First-principles data

r2SCAN+rVV10 gives the 180° DW on (100) in o-ZrO2 (Pca21) (tetragonal displacement pattern conserved, zero shift between polar layers, (εa, εb) = (0%, +3%) perpendicular to P) a mean Zr bond length inside a domain of 2.175 Å, a mean Zr bond length at the domain wall of 2.172 Å and a Zr mean bond length (moving domain wall, transition state) of 2.186 Å.